First-principles data

Calculations on c-Zr3N4 in I-43d with r2SCAN with HSE06 band edges yield a p-type Fermi-level pinning energy relative to the valence band maximum of 0.12 eV and an n-type doping limit below the CBM of -0.08 eV.

Calculations on Sr3Al2As4 in C2/c with r2SCAN+rVV10 with HSE06 band edges yield a p-type Fermi-level pinning energy relative to the valence band maximum of -0.43 eV and an n-type doping limit below the CBM of -0.01 eV.

Calculations on MgIn2S4 in Fd-3m with r2SCAN with HSE06 band edges yield a p-type Fermi-level pinning energy relative to the valence band maximum of 1.32 eV and an n-type doping limit below the CBM of 0.26 eV.

With r2SCAN with HSE06 band edges, we obtain for SrGeO3 in P-1 (remark: only lower bounds) a p-type Fermi-level pinning energy relative to the valence band maximum of 1.17 eV and an n-type doping limit below the CBM of 0.59 eV.

With r2SCAN with HSE06 band edges, we obtain for Ir2S3 in Pbcn a p-type Fermi-level pinning energy relative to the valence band maximum of -1.21 eV and an n-type doping limit below the CBM of 0.16 eV.

With r2SCAN+rVV10 with HSE06 band edges, we obtain for AgP15 in P-1 a p-type Fermi-level pinning energy relative to the valence band maximum of -0.06 eV and an n-type doping limit below the CBM of 0.38 eV.

Calculations on CaAl2Si2-type BaCd2As2 in P-3m1 with r2SCAN+rVV10 with HSE06 band edges yield a p-type Fermi-level pinning energy relative to the valence band maximum of -0.57 eV and an n-type doping limit below the CBM of -0.28 eV.

With r2SCAN with HSE06 band edges, we obtain for SrHfSi3O9 in P-6c2 a p-type Fermi-level pinning energy relative to the valence band maximum of 1.60 eV and an n-type doping limit below the CBM of 0.96 eV.

With r2SCAN with HSE06 band edges, we obtain for Sn3O4 in P42/mbc a p-type Fermi-level pinning energy relative to the valence band maximum of -0.08 eV.

With r2SCAN with HSE06 band edges, we obtain for Be2Ge2As3P in C2 a p-type Fermi-level pinning energy relative to the valence band maximum of -0.34 eV and an n-type doping limit below the CBM of 0.11 eV.

Calculations on BaSiN2 in Cmce with r2SCAN with HSE06 band edges yield a p-type Fermi-level pinning energy relative to the valence band maximum of 0.09 eV and an n-type doping limit below the CBM of 0.67 eV.

Calculations on Ba2ZnSi2O7 in C2/c with r2SCAN with HSE06 band edges (remark: only lower bounds) yield a p-type Fermi-level pinning energy relative to the valence band maximum of 1.21 eV and an n-type doping limit below the CBM of 0.81 eV.